Simulation summary

According to PBEsol on rescaled r2SCAN geometries, an isolated 0.59 nm thick (101) slab of MoSi2 [I4/mmm] (6 atomic planes, both sides ending in Si 0.99 Å above the adjacent Mo plane as cut, ordered N overlayer adsorbed on the upper side at 7.4 atoms nm⁻², current in the [010] direction at 300 K) (remark: not checked against measurements; partly reconstructed from the ideal cut; functionals differ widely on its moments) has a ballistic conductance per unit width of 4.33 G₀/nm, a ballistic conductance per unit area of 0.567 ×10¹⁵ S/m², a ballistic G/A as a fraction of the bulk value of 4.82, a bulk-normalized conductivity (CRTA, same τ as bulk) of 2.88 and a ballistic conductance normalized to the clean-film value in the same crystallographic direction of 0.844.
According to r2SCAN+rVV10 on rescaled rev-vdW-DF2 geometries, a single Pd-for-Co substitution 4.3 Å under the mixed Co–Si termination of CoSi(100) (remark: the same calculation in rev-vdW-DF2 missed its lab check on pure metals; the slab may have a lower magnetic state; the clean slab may be magnetic) has a substitution energy ΔE_sub (Pd source: solid Pd, Co sink: bulk ferromagnetic Co) of 0.70 eV.
According to rev-vdW-DF2, the surface reaction cyclo[CH(SiI2)CHCHCHCH]* → (Cp)* + SiI2* on ZrSi2(021) (Si-terminated, lattice axes ordered c < a < b) (remark: not checked against measurements) has a reaction energy with each species adsorbed separately of -0.50 eV.
According to r2SCAN+rVV10, adsorption of SiH2Cl2 on InP(100)-(2×2) with P–P dimers, each bonded to one H (adsorbed without dissociation, 0.72/nm²) (remark: at best metastable, as a reacted form is lower in r2SCAN+rVV10) has a slab deformation energy of 0.01 eV, a ΔE_def of the adsorbate of 0.01 eV, an adsorbate-surface interaction energy E_int at the adsorbed geometry of -0.52 eV, an E_ads,nl (nonlocal dispersion part of the adsorption energy) of -0.30 eV, an adsorption ΔZPE of 0.01 eV and a highest harmonic ν̃ of the adsorbate of 2299 cm-1.
At the HSE06 on r2SCAN geometries level, an O atom (bonded to 4 In at 2.13 to 2.31 Å) in amorphous In-Ga oxide (In:Ga = 3:1) (defect-free, quenched sample 5) (remark: such values missed their lab check; a learned potential made the glass) shows an oxygen-17 quadrupolar coupling C_Q of 2.12 MHz.
At the HSE06 on r2SCAN geometries level, an O atom (bonded to 2 In and 1 Ga; 3.29 Å from the defect) at an O vacancy (charge 0; the missing O was bonded to 2 In and 1 Ga; nearest metals Ga at 1.6 Å, In at 1.7 Å, In at 2.7 Å, In at 2.9 Å and Ga at 3.4 Å) in amorphous In-Ga-O with In:Ga = 1:2 (remark: such values missed their lab check; a learned potential made the glass) shows an oxygen-17 quadrupolar coupling C_Q of 6.00 MHz.
At the r2SCAN+rVV10 + harmonic transition-state theory on rescaled rev-vdW-DF2 geometries and vibrations level, outward diffusion of B at the Rh(110) surface (1.6 B atoms/nm², from its most stable site 2.15 to 4.3 Å deep to that up to 2.15 Å deep) (remark: not checked against measurements) shows a log10 of the rate coefficient in 1/s at 200 °C of -6.7, a log10 of the rate coefficient in 1/s at 300 °C of -3.2 and a log10 of the rate coefficient in 1/s at 400 °C of -0.8.
According to r2SCAN ΔSCF on HSE06 geometries, an O atom (bonded to 1 Ga at 1.79 Å, 1 Zn at 1.95 Å and 1 In at 2.23 Å; 2.7 Å from the defect's centre; 5.0 Å into the amorphous InGaZnO4 from the interface) at an O vacancy (charge +2; 6.3 Å into the amorphous InGaZnO4 from the interface) in a stack of a-HfO2/a-InGaZnO4 stack (remark: atoms' shifts narrowly missed their lab check; one small model of the interface; includes a wider rearrangement of the stack; atoms move off their sites) has a ΔBE(O 1s) vs. the interior mean of defect-free amorphous InGaZnO4 of 0.07 eV.
At the HSE06 on r2SCAN geometries level, a Ga atom (with a share of the trapped electrons; neighbours O at 1.85, 1.92 and 2.05 Å; nearest metal Zn at 2.43 Å; 1.71 Å from the defect) at an O vacancy (charge 0; the missing O was bonded to 2 Ga and 1 Zn; nearest metals Ga at 1.7 Å, Zn at 1.7 Å, Ga at 2.4 Å, Ga at 3.2 Å and Ga at 3.5 Å) in amorphous Ga-Zn-O with Ga:Zn = 2:1 (remark: such values missed their lab check; a learned potential made the glass) shows a C_Q (e²qQ/h) of ⁷¹Ga of 31.0 MHz and a η (EFG) of 0.74.
According to r2SCAN+rVV10, the reaction Si-O + HBr → Si-Br + H-O of one molecule with one Si-O bond in BPSG with an atomic ratio B:P:Si = 3:2:14 (modeled as Si28B6P4O75) (at one 1.62 Å bond selected for a low transition-state energy, attacked Si coordinated by 4 O, leaving O by 1 B and 1 Si, Si–O–B angle 123°) (remark: this method missed its lab check on reaction energies; the glass is a bond-switching model; other bonds change too) has an energy of reaction from the separated gas molecule and glass, negative when energetically favored of 0.54 eV.
According to rev-vdW-DF2//r2SCAN+rVV10, the ligand transfer F* + AlCl(CH3)2 → Cl* + AlF(CH3)2, which hands Cl to a top In atom (originally bonded to 6 F; already with 1 Cl in place of as many F) on (01-12) facet of InF3 (1.17 nm² surface cell) (remark: not checked against measurements) has a lowest bound-state energy found, referenced to the separated reactants of -2.37 eV.
According to HISS, Zn_Al defect near the interface between amorphous Al2O3 and the amorphous InGa3Zn2O8 beneath it (layer: amorphous InGa3Zn2O8, distance from interface 1: 0.2 Å, bonded atoms: 5 O) (remark: one site in one model; a metastable level in HSE06; the same calculation in HSE06 missed its lab check) has a trap energy E_T − E_V for the 0/-1 transition, with respect to the a-InGa3Zn2O8 valence band of 1.19 eV.